Within RPBE, the P_Si substitutional defect at the (112) symmetric [1-10]-tilt grain boundary in C11b WSi2 (areal solute density 1/0.82 nm⁻²) (remark: not checked against measurements; the solute relaxes over 1 Å off that site) is found to have an E_seg at the most stable segregation site, relative to a substitutional site in bulk WSi2 (negative if bound) of -0.85 eV.